DFT results

| crystal | space group | case | theory | result | experiment |
|---|---|---|---|---|---|
| Ag₂Ga₂STe₃ | P3m1 | in the In₂Ga₂STe₃ lattice | rVV10 | wavenumber of the lowest-lying optical phonon at the Brillouin zone centre (negative if imaginary) -36.58 cm⁻¹ | - |
| 2H-niobium(IV) sulfide | P6₃/mmc | shear strain of +6.75% between the [11̄00] and [0001] directions | HSE06+D3(BJ) | wavenumber of the lowest-lying optical phonon at the Brillouin zone centre (negative if imaginary) 30.03 cm⁻¹ | - |
| Mg₂TiO₄ (dimagnesium titanate) | P3̄m1 | shear strain of +4.5% between the [11̄00] and [0001] directions | r²SCAN | wavenumber of the lowest-lying optical phonon at the Brillouin zone centre (negative if imaginary) 94.97 cm⁻¹; one-third of the trace of the high-frequency dielectric tensor 3.288; directionally averaged long-wavelength refractive index 1.813 | unstrained Mg2TiO4 (cubic, Fd-3m): refractive index = 1.959 (at 589 nm) |
| La4Cu3Ge | Pmm2 | - | PET-MAD-S 1.6 (machine-learned potential) | wavenumber of the lowest-lying optical phonon at the Brillouin zone centre (negative if imaginary) 41.89 cm⁻¹ | - |
| Hf₃P₄ | I4̄3d | - | PET-OMat-S (machine-learned potential) | wavenumber of the lowest-lying optical phonon at the Brillouin zone centre (negative if imaginary) 62.35 cm⁻¹ | - |
| GePb₃ | I4̄2d | - | MACE-MPA-0 (machine-learned potential) | wavenumber of the lowest-lying optical phonon at the Brillouin zone centre (negative if imaginary) 20.91 cm⁻¹ | - |
| Bi₂SnTe | I4̄2d | - | LDA | wavenumber of the lowest-lying optical phonon at the Brillouin zone centre (negative if imaginary) -37.78 cm⁻¹ | - |
| RbAgSi₂ | P4/mmm | - | AM05 | wavenumber of the lowest-lying optical phonon at the Brillouin zone centre (negative if imaginary) 29.32 cm⁻¹ | - |